Simulation summary

Formula  Space group  Case  Functional  Calculated min. direct gap [eV]
hexagonal cesium rubidium magnesium chloride CsRbMg2Cl6  No. 187  -2% biaxial strain in the (0001) plane  DFT (PBE)  5.093
aluminum iodide AlI3  -  atomically thin sheet  DFT (LDA)  2.360
trigonal ordered HfS1.5Se0.5  No. 156  -1.5% biaxial strain in the (0001) plane  hybrid DFT (HSE06)  2.115
trigonal ordered W0.5Mo0.5Te2  No. 164  -1% uniaxial strain along [0001]  HSE06@PBE  1.435